{"compound": "amorphous Hf2Si2O5N2 network", "system": "reaction Hf-O + H2 → Hf-H + H-O of one molecule with one Hf-O bond, at one 1.96 Å bond picked for a low transition state, with the attacked Hf bonded to 4 O and 2 N, and the leaving O to 1 Si and 1 Hf at an angle of 131° to the bond, with the molecule beside it, before it reacts", "method": "r2SCAN+rVV10", "remark": "a learned potential made the glass", "Bader charge on the attacked Hf atom [e]": 2.53, "Bader charge on the leaving O atom [e]": -1.45, "Bader charge of the molecule's attacking hydrogen [e]": -0.03, "partial charge (Bader) on the transferred H [e]": 0.02}
{"compound": "amorphous HfAl2O5 network", "system": "reaction Hf-O + NH3 → Hf-NH2 + H-O of one molecule with one Hf-O bond, at one 3.89 Å bond picked for a low transition state, with the attacked Hf bonded to 6 O, and the leaving O to 1 Al and 2 Hf at angles of 64°, 67° and 134° to the bond, before the molecule comes", "method": "r2SCAN+rVV10", "remark": "a learned potential made the glass", "Bader charge on the attacked Hf atom [e]": 2.59, "Bader charge on the leaving O atom [e]": -1.45}